| compound | symmetry | theory | d$_{min}$(Ge–any atom) [Å] |
|---|---|---|---|
| GeC | Cm, no. 8 | PBEsol | 1.925 |